First-principles data

Within DFT-LDA, ordered V3Te0.5Se0.5 (P3) is found to have a N(E) within ~0.4 eV of E_F of 0.663 states/eV per atom.